Calculated properties

Within RPBE-D3//r²SCAN+rVV10, N2O adsorbed on bare α-quartz SiO2(0001), closed by siloxane bridges (coverage 0.70 per nm², intact) (remark: not checked against measurements) is found to have an adsorption energy (negative if bound) of -0.19 eV.